DFT results

theta-Al<sub>2</sub>O<sub>3</sub>, (Si<sub>Al</sub>–H<sub>i</sub>) defect complex, charge +1, spin 1/2, on the Al site with 4 O at a mean 1.77 Å, about C1 symmetry, nucleus: O with 1 H at 1.41 Å and 3 Al at 1.80 to 1.94 Å, 1.41 Å from the atom with the most spin / hybrid DFT (HSE06) (remark: this charge is never the stable one; the sign means little, as η is near 1) / ¹⁷O quadrupolar coupling constant C<sub>Q</sub>: 0.97 MHz / asymmetry parameter of the electric-field-gradient (EFG) tensor: 0.97
HfZrO4 (Pc), Sc on Hf's site next to Ta on Hf's site, polar orthorhombic phase, Hf and Zr in alternate (001) planes, charge -1, spin 1/2, about C1 symmetry, nucleus: O with 1 Ta at 2.05 Å, 1 Zr at 2.13 Å and 1 Hf at 2.15 Å, 2.05 Å from the atom with the most spin / r²SCAN on HSE06 geometries / ¹⁷O quadrupolar coupling constant C<sub>Q</sub>: 2.42 MHz / Voronoi spin population of the atom: 0.037 electrons
beta-Ga2O3 (C2/m), Hf on Ga's site next to Zn on Ga's site, charge +1, spin 1/2, on the Ga site with 4 O at a mean 1.84 Å and the Ga site with 6 O at a mean 2.00 Å, about C1 symmetry, nucleus: O with 3 Ga at 1.87 to 2.03 Å, 2.38 Å from the atom with the most spin / r²SCAN on HSE06 geometries / ¹⁷O quadrupolar coupling constant C<sub>Q</sub>: 0.72 MHz / Voronoi spin population of the atom: 0.274 electrons
monoclinic HfO<sub>2</sub> (P2<sub>1</sub>/c, #14), (In<sub>Hf</sub>–Ta<sub>Hf</sub>) defect complex, charge +1, spin 1/2, about C1 symmetry, nucleus: O with 3 Hf at 2.04 to 2.19 Å, 2.7 Å from the atom with the most spin / hybrid DFT (HSE06) (remark: the sign means little, as η is near 1) / ¹⁷O quadrupolar coupling constant C<sub>Q</sub>: -1.59 MHz / asymmetry parameter of the electric-field-gradient (EFG) tensor: 0.93
monoclinic ZrO<sub>2</sub> (P2<sub>1</sub>/c, #14), (Ga<sub>Zr</sub>–Sc<sub>Zr</sub>) defect complex, charge -1, spin 1/2, about C1 symmetry, nucleus: O with 3 Zr at 2.05 to 2.20 Å, 2.73 Å from the atom with the most spin / hybrid DFT (HSE06) (remark: this charge is never the stable one; the sign means little, as η is near 1) / ¹⁷O quadrupolar coupling constant C<sub>Q</sub>: 1.14 MHz / asymmetry parameter of the electric-field-gradient (EFG) tensor: 0.97
zircon-type ZrSiO<sub>4</sub>, (F<sub>O</sub>–V<sub>O</sub>) defect complex, charge 0, spin 1/2, about Cs symmetry, nucleus: O with 1 Si at 1.63 Å and 2 Zr at 2.14 to 2.26 Å, 3.05 Å from the atom with the most spin, mean of 2 alike / PBEsol on HSE06 geometries (remark: this charge is never the stable one; the sign means little, as η is near 1) / ¹⁷O quadrupolar coupling constant C<sub>Q</sub>: -2.47 MHz
zincite (ZnO), (Ag<sub>Zn</sub>–V<sub>Zn</sub>) defect complex, charge -2, spin 1/2, about Cs symmetry, nucleus: O with 3 Zn at 1.92 to 1.97 Å and 1 Ag at 2.07 Å, 2.07 Å from the atom with the most spin / r²SCAN on HSE06 geometries / ¹⁷O quadrupolar coupling constant C<sub>Q</sub>: -0.93 MHz / Voronoi spin population of the atom: 0.083 electrons
HfSiO4 (I41/amd), Al on Si's site next to interstitial H, charge -1, spin 1/2, about C1 symmetry, nucleus: O with 1 Al at 1.75 Å, 1 H at 1.90 Å and 2 Hf at 2.04 to 2.20 Å, 1.9 Å from the atom with the most spin / r²SCAN on HSE06 geometries (remark: this charge is never the stable one) / ¹⁷O quadrupolar coupling constant C<sub>Q</sub>: 0.76 MHz / Voronoi spin population of the atom: 0.122 electrons
MgO (Fm-3m, #225), (Na<sub>Mg</sub>–V<sub>Mg</sub>) defect complex, charge +1, spin 2, about C2v symmetry, nucleus: O with 6 Mg at 2.07 to 2.14 Å, 2.81 Å from the atom with the most spin, mean of 2 alike / r²SCAN on HSE06 geometries / ¹⁷O quadrupolar coupling constant C<sub>Q</sub>: -1.24 MHz / Voronoi spin population of the atom: 0.073 electrons